Task: estimate the DFT (r2SCAN) result for Zn16S15Br in I-43m.
Answer: incompressibility 67 GPa

Task: estimate the r2SCAN+rVV10 result for tetragonal La2AsSe in P4/mmm, No. 123.
Answer: mass per unit volume 6.24 g cm⁻³, E_coh 5.66 eV per atom and density of states at the Fermi level 0.363 per eV per atom

Task: estimate the DFT (r2SCAN) result for cubic Si31P (111) in I-43m, No. 217.
Answer: γ_surf 1.52 J m-2

Task: estimate the hybrid DFT (HSE06) result for monoclinic Na7Lu8AuS16 in C2, No. 5.
Answer: computed band gap 3.11 eV